Computed values

PW91 gives a sheet of Ge2WCrTe6 (+2.4% biaxial strain in its plane) a magnetic moment per atom of 0.3 μB/atom.
r²SCAN gives Ir₂MnF₁₂ (I-42d) a magnetic moment per atom of 0.1 μB/atom.
WC predicts that SrRu₂GeO₆ (P4/mmm) (at 2 GPa) (remark: doubtful) has a magnetic moment per atom of 0.3 μB/atom.
GGA-PBE predicts that C15 ZrFe₂ has a magnetic moment per atom of 1.0 μB/atom. Experimentally, it has a saturation moment per atom of 1.04 μB (cubic Laves, polycrystal, 4.2 K, saturation magnetization).
LDA predicts that Fe₄PbSi₃ (R3) has a magnetic moment per atom of 0.5 μB/atom.
LDA predicts that B2 MgEr has a magnetic moment per atom of 1.1 μB/atom.
GGA-PBE predicts that MnFePt₆ (P4/mmm) (+3% biaxial strain in the (001) plane) has a magnetic moment per atom of 1.1 μB/atom.
SCAN predicts that TiNiAl (Amm2) has a magnetic moment per atom of 0.3 μB/atom.
HSE03 predicts that HfTa₂TiO₈ (Pm) (at 8 GPa) has a magnetic moment per atom of 0.1 μB/atom.
PBE+U predicts that Gd2AuSi3 (Fmmm) has a magnetic moment per atom of 0.0 μB/atom.
GGA-PBEsol gives Fe₂SiP (Pmc2₁) (spins ferromagnetic) a magnetic moment per atom of 0.2 μB/atom.
HSE gives Ba₂FeMoSe₆ (I4/m) (remark: doubtful) a magnetic moment per atom of 0.2 μB/atom.
LAK gives FeCoPdRh (Pmmm) a magnetic moment per atom of 1.6 μB/atom.
GGA-PBEsol gives YDy3Ni4Sb4 (P-43m) (at 12 GPa) a magnetic moment per atom of 1.2 μB/atom.
LDA predicts that Fe3MnPt3Ni5 (Pmmm) has a magnetic moment per atom of 1.4 μB/atom.
revPBE gives FeNiO₂ (C2/m) (-1% biaxial strain in the (100) plane) a magnetic moment per atom of 0.0 μB/atom.
WC predicts that Cs2MnS2 (Ibam) (+1.5% uniaxial strain along [001]) has a magnetic moment per atom of 1.0 μB/atom.
GGA-PBE predicts that Ruddlesden–Popper Sr₃Ru₂O₇ (I4/mmm) (-2.25% uniaxial strain along [110], other dimensions held) has a magnetic moment per atom of 0.3 μB/atom.
GGA-PBE gives C15b ZrNi₅ (-2.4% biaxial strain in the (111) plane) a magnetic moment per atom of 0.1 μB/atom.
GGA-PBE gives Mn₂ZnTe₃ (P-3m1) (-1% uniaxial strain along [0001]) a magnetic moment per atom of 1.4 μB/atom.
GGA-PBE gives Fe₂PtCo (Pmmm) a magnetic moment per atom of 1.8 μB/atom.
GGA-PBEsol gives K₃NaCrCl₆ (R-3m) (at 4 GPa) a magnetic moment per atom of 0.4 μB/atom.
PBE+U gives Rb₂CoGe₂O₆ (C222₁) a magnetic moment per atom of 0.3 μB/atom.
WC gives ErTaC₂ (R-3m) a magnetic moment per atom of 0.7 μB/atom.
HSE gives CuCrO₂ (C2/m) (+0.5% biaxial strain in the (001) plane) a magnetic moment per atom of 0.0 μB/atom.
LDA predicts that CrMnB₈ (P2/m) has a magnetic moment per atom of 0.0 μB/atom.
GGA-PBE predicts that Ru2Co3Ni3 (P-4m2) (on the lattice of Fe2Co3Ni3) has a magnetic moment per atom of 0.7 μB/atom.
r²SCAN predicts that Rb₂SrV₂O₇ (I4/mmm) has a magnetic moment per atom of 0.0 μB/atom.
vdW-DF predicts that Hf3V2Se6Te4 (P3m1) has a magnetic moment per atom of 0.2 μB/atom.
WC gives MnFe3 (P2/m) a magnetic moment per atom of 1.9 μB/atom.
GGA-PBEsol predicts that ZrMnSi (Pnma) (spins alternating (010) planes) has a magnetic moment per atom of 0.0 μB/atom.
GGA-PBEsol gives EuAu2Sn (Fm-3m) a magnetic moment per atom of 1.7 μB/atom.